Calculated properties

With DFT-r2SCAN, we obtain for the V_W^{×} defect (site 2 of 2) in C6MoNbW4 [P-6m2, no. 187] (48 atoms per supercell) a density of states within about 0.4 eV of the Fermi energy of 0.265 states/eV per atom.